{"compound": "BaCaFe4O7", "space_group": "Cc", "method": "r2SCAN+U shifted to the HSE06 gap", "long-wavelength refractive index": 2.05, "clamped-ion dielectric permittivity ε(∞)": 4.20, "index of refraction at 589 nm": 2.33, "birefringence in the long-wavelength limit": 0.017, "birefringence (λ = 589 nm)": 0.203, "threshold energy for direct absorption of 1 per micrometer [eV]": 2.11}
{"compound": "LuScN2", "space_group": "No. 166", "method": "r2SCAN shifted to the HSE06 gap", "long-wavelength refractive index": 3.01, "clamped-ion dielectric permittivity ε(∞)": 9.04, "index of refraction at 589 nm": 3.48, "birefringence in the long-wavelength limit": 0.013, "birefringence (λ = 589 nm)": 0.017, "threshold energy for direct absorption of 1 per micrometer [eV]": 1.73}
{"compound": "C28H24O4S4", "space_group": "No. 2", "method": "r2SCAN+rVV10 shifted to the HSE06 gap", "long-wavelength refractive index": 1.85, "clamped-ion dielectric permittivity ε(∞)": 3.43, "index of refraction at 589 nm": 1.92, "birefringence in the long-wavelength limit": 0.305, "birefringence (λ = 589 nm)": 0.362, "Abbe coefficient": 17}
{"compound": "RbCrSbCl6", "space_group": "No. 5", "method": "r2SCAN+U+rVV10 shifted to the HSE06 gap", "long-wavelength refractive index": 1.79, "clamped-ion dielectric permittivity ε(∞)": 3.20, "index of refraction at 589 nm": 1.83, "birefringence in the long-wavelength limit": 0.046, "birefringence (λ = 589 nm)": 0.051, "Abbe coefficient": 26}
{"compound": "SrGe7N10", "space_group": "No. 7", "method": "r2SCAN shifted to the HSE06 gap", "long-wavelength refractive index": 2.07, "clamped-ion dielectric permittivity ε(∞)": 4.27, "index of refraction at 589 nm": 2.12, "birefringence in the long-wavelength limit": 0.029, "birefringence (λ = 589 nm)": 0.032, "Abbe coefficient": 30}
{"compound": "YAgW2O8", "space_group": "P1", "method": "r2SCAN shifted to the HSE06 gap", "long-wavelength refractive index": 2.15, "clamped-ion dielectric permittivity ε(∞)": 4.64, "index of refraction at 589 nm": 2.22, "birefringence in the long-wavelength limit": 0.179, "birefringence (λ = 589 nm)": 0.209, "Abbe coefficient": 23}
{"compound": "Ba2Sc2(B2O5)(BO3)2", "space_group": "No. 15", "method": "r2SCAN shifted to the HSE06 gap", "long-wavelength refractive index": 1.76, "clamped-ion dielectric permittivity ε(∞)": 3.09, "index of refraction at 589 nm": 1.78, "birefringence in the long-wavelength limit": 0.028, "birefringence (λ = 589 nm)": 0.030, "Abbe coefficient": 55}
{"compound": "BaYAuS3", "space_group": "No. 63", "method": "r2SCAN shifted to the HSE06 gap", "long-wavelength refractive index": 2.52, "clamped-ion dielectric permittivity ε(∞)": 6.38, "index of refraction at 589 nm": 2.70, "birefringence in the long-wavelength limit": 0.074, "birefringence (λ = 589 nm)": 0.092, "threshold energy for direct absorption of 1 per micrometer [eV]": 2.79}
{"compound": "CeHgF6", "space_group": "No. 225", "method": "r2SCAN shifted to the HSE06 gap", "long-wavelength refractive index": 1.52, "clamped-ion dielectric permittivity ε(∞)": 2.32, "index of refraction at 589 nm": 1.55, "Abbe coefficient": 25, "threshold energy for direct absorption of 1 per micrometer [eV]": 4.65, "calculated absorption onset relative to the band gap [eV]": 0.46}
{"compound": "C20H26Cl6N6O4Pu", "space_group": "No. 2", "method": "r2SCAN+rVV10 shifted to the HSE06 gap", "long-wavelength refractive index": 1.75, "clamped-ion dielectric permittivity ε(∞)": 3.06, "index of refraction at 589 nm": 1.78, "birefringence in the long-wavelength limit": 0.318, "birefringence (λ = 589 nm)": 0.353, "threshold energy for direct absorption of 1 per micrometer [eV]": 3.86}
{"compound": "Zn4MnS5", "space_group": "No. 8", "method": "r2SCAN shifted to the HSE06 gap", "long-wavelength refractive index": 2.29, "clamped-ion dielectric permittivity ε(∞)": 5.22, "index of refraction at 589 nm": 2.38, "birefringence in the long-wavelength limit": 0.017, "birefringence (λ = 589 nm)": 0.023, "Abbe coefficient": 18}
{"compound": "Rb2RaCd2O4", "space_group": "No. 12", "method": "r2SCAN shifted to the HSE06 gap", "long-wavelength refractive index": 1.88, "clamped-ion dielectric permittivity ε(∞)": 3.52, "index of refraction at 589 nm": 1.95, "birefringence in the long-wavelength limit": 0.168, "birefringence (λ = 589 nm)": 0.193, "threshold energy for direct absorption of 1 per micrometer [eV]": 2.71}
{"compound": "AgGaAl4S8", "space_group": "P-42m", "method": "r2SCAN shifted to the HSE06 gap", "long-wavelength refractive index": 2.20, "clamped-ion dielectric permittivity ε(∞)": 4.85, "index of refraction at 589 nm": 2.28, "birefringence in the long-wavelength limit": 0.042, "birefringence (λ = 589 nm)": 0.049, "Abbe coefficient": 21}
{"compound": "cubic double perovskite Ba2ScTaO6", "method": "r2SCAN shifted to the HSE06 gap", "long-wavelength refractive index": 2.06, "clamped-ion dielectric permittivity ε(∞)": 4.25, "index of refraction at 589 nm": 2.11, "Abbe coefficient": 34, "threshold energy for direct absorption of 1 per micrometer [eV]": 4.90, "calculated absorption onset relative to the band gap [eV]": 0.23}
{"compound": "ordered Mg0.75Cd0.25O", "space_group": "No. 65", "method": "r2SCAN shifted to the HSE06 gap", "long-wavelength refractive index": 1.83, "clamped-ion dielectric permittivity ε(∞)": 3.34, "index of refraction at 589 nm": 1.86, "birefringence in the long-wavelength limit": 0.023, "birefringence (λ = 589 nm)": 0.027, "Abbe coefficient": 40}
{"compound": "CsK2InCl6", "space_group": "No. 146", "method": "r2SCAN+rVV10 shifted to the HSE06 gap", "long-wavelength refractive index": 1.61, "clamped-ion dielectric permittivity ε(∞)": 2.58, "index of refraction at 589 nm": 1.63, "birefringence in the long-wavelength limit": 0.005, "birefringence (λ = 589 nm)": 0.005, "Abbe coefficient": 41}